Calculated properties

Within r2SCAN+D3(BJ)+SOC, a (10-10)-oriented film of Mo3N4Ta (about 7 Å thick, with C for the outermost N) is found to have a N(E) within ~0.2 eV of EF of 0.493 states/eV per atom.
Within DFT (PBEsol), a (10-10) film of Pd (about 9 Å thick, with Cu for the outermost Pd) is found to have a N(E) within ~0.2 eV of EF of 0.787 states/eV per atom.